Simulation summary

r2SCAN run on Sr4Cu2Au5 [P2/m] finished: spectral extent of optical hyperbolicity = 0.00 eV, avg. Im ε_inter for λ from 800 to 2500 nm = 24